Calculated properties

* MoWSi2C4 (space group P3m1): GGA-PBEsol bulk modulus 236 GPa
* intermetallic LiYPtSn (space group No. 216): GGA-PBEsol bulk modulus 105 GPa
* intermetallic PtCu₃ (space group No. 194): r2SCAN meta-GGA bulk modulus 187 GPa
* VWGe₂Si₂ (space group No. 8): GGA-PBEsol bulk modulus 187 GPa
* Sc₂AsSe (space group No. 59): PET-OMAD-S (machine-learned potential) bulk modulus 85 GPa
* Si₆Sn₂CGe₃ (space group No. 42): HSE12s bulk modulus 82 GPa
* ZnTiTeO6 (space group P312): GGA-PBEsol bulk modulus 137 GPa
* Y2GaAl (space group Fm-3m): GGA-PBEsol bulk modulus 69 GPa
* CdK₂Br₂Cl₂ (space group No. 12): PET-OMAD-S (machine-learned potential) bulk modulus 18 GPa
* intermetallic PtCu₄ (space group No. 87): GGA-PBEsol bulk modulus 191 GPa
* VAl₃O₄Cl₄ (space group No. 42): HSE06+D3(BJ) bulk modulus 54 GPa
* ordered BaPtZn₀.₅Cd₀.₅ (space group No. 12): PET-MAD-S 1.6 (machine-learned potential) bulk modulus 53 GPa
* ordered Na₀.₅K₁.₅S (space group No. 115): GAM bulk modulus 20 GPa
* Fe8Co2SnSi (space group I4/mmm): PET-OMat-S (machine-learned potential) bulk modulus 154 GPa
* intermetallic Cr₄Mg (space group No. 87): MACE-MPA-0 (machine-learned potential) bulk modulus 126 GPa
* CdPb₃Se₂Te₂ (space group No. 160): PET-MAD-S 1.6 (machine-learned potential) bulk modulus 44 GPa